DFT results

formula	symmetry	case	theory	remark	result	lab value
monoclinic Hg3Cd2Se2Te3	Cm	neutral Te vacancy defect (v_Te) (next to 4 Cd), periodic cell with 30 atoms	hybrid DFT (HSE06)	-	calculated maximum bandgap in the neighbourhood of the Fermi energy 0.386 eV; calculated HOMO-LUMO energy gap ΔE_HL 0.386 eV	-
TlYMg	-	(10-10)-oriented film, slab thickness of about 13 Å	DFT (PBEsol)	-	a 4.600 Å; lattice parameter b 7.459 Å; average nearest-neighbor distance 2.979 Å; vertical height h between the lowest and highest atoms 11.62 Å	-
BiAl2BO6	C2	-	DFT (PBEsol)	-	Debye characteristic temperature from elastic data 425.7 K	-
beta′-MoO3	-	Ag-on-Mo substitution (Ag_Mo) (site 1 of 2), 1 out of 8	SOGGA11	doubtful	calculated maximum bandgap in the neighbourhood of the Fermi energy 0.649 eV	undoped MoO3 (Pnma): band gap = 2.9 eV
cubic Mg7Sb	Fm-3m	Cd-on-Mg substitution (Cd_Mg) (next to 12 Mg), 1 out of 28	DFT (r2SCAN)	-	electronic DOS in a window of about ±0.4 eV centered on the Fermi energy 0.350 states/eV per atom	-
FeSi-type AlPd	-	Li-on-Pd substitution (Li_Pd), 1 out of 16	r2SCAN-L	-	electronic DOS in a window of about ±0.4 eV centered on the Fermi energy 0.244 states/eV per atom	-
delafossite GaCuO2 (10-10) surface	-	film 6.9 angstroms in thickness	DFT (r2SCAN)	-	WF 5.72 eV	-
Pd4Ag2Hg	Immm	-	hybrid DFT (HSE06)	-	electronic DOS in a window of about ±0.4 eV centered on the Fermi energy 0.366 states/eV per atom; enthalpy of mixing ΔH_mix from the Immm end members Pd4Ag3 and Pd4Hg3 -9.864 meV atom⁻¹	-